First-principles data

According to r2SCAN + a Boltzmann-Landauer line model, a polycrystalline fluorite NiSi2 interconnect line with no liner (trench aspect ratio (depth:width) of 2, 295 K, walls fully diffuse, grain size = linewidth) (remark: not checked against measurements; some of the line model's inputs missed their lab checks; the grain boundaries' resistance may not be converged) has a ρ_total at 8 nm trench width of 74.1 uOhm cm, a ρ_total at 10 nm trench width of 61.5 uOhm cm, a ρ_total at 15 nm trench width of 44.8 uOhm cm, a ρ_total at 20 nm trench width of 36.4 uOhm cm and a ρ_total at 50 nm trench width of 21.3 uOhm cm.

At the r2SCAN + a Boltzmann-Landauer line model level, a polycrystalline C54 TiSi2 interconnect line with no liner (trench twice as deep as wide, 295 K, diffuse walls, grains as long as the conductor is wide) (remark: not checked against measurements; some of the line model's inputs missed their lab checks) shows a ρ_total at 8 nm trench width of 48.2 uOhm cm, a ρ_total at 10 nm trench width of 40.7 uOhm cm, a ρ_total at 15 nm trench width of 30.7 uOhm cm, a ρ_total at 20 nm trench width of 25.7 uOhm cm and a ρ_total at 50 nm trench width of 16.8 uOhm cm.